Computed values

LiCu5I6 in C2
functional: r2SCAN+rVV10
E_form: -0.36 eV/atom

Bi1 Ca1 Rh1 in #62
functional: r2SCAN+rVV10
E_form: -0.65 eV/atom

Li2 S4 Sn1 Zn1 in #31
functional: r2SCAN
E_form: -1.05 eV/atom

Ca2 In2 La2 N1 in #141
functional: HSE06
E_form: -0.75 eV/atom

Ca2AlTaO6 in P21/c
functional: r2SCAN
E_form: -3.37 eV/atom

chlorine in #64
functional: HSE06
E_form: -0.03 eV/atom

Fe4 Si4 Zr3 in #71
functional: r2SCAN
E_form: -0.62 eV/atom

Nb5Sb4 in I4/m
functional: r2SCAN+rVV10
E_form: -0.38 eV/atom